the reaction Mo(CH2CHCH2)4* → Mo(CH2CHCH2)3* + CH2CHCH2* on Mo(110) precovered with 2.9 CH2CHCH2 per nm², 1.75 nm² cell; harmonic transition-state theory on r2SCAN+rVV10//rev-vdW-DF2 (remark: the same calculation in rev-vdW-DF2 missed its lab check on clean surfaces' barriers; the layer rearranges into a higher form than its reference, and a lower one may exist; the search may have missed a lower arrangement of the layer; any barrier to entering the layer is left out; no saddle, and the path may rise further; may be too fast, as any rise to the separated fragments isn't counted); base-10 logarithm of the reaction probability per incident gas molecule at 300 °C, if not blocked by the layer 0.0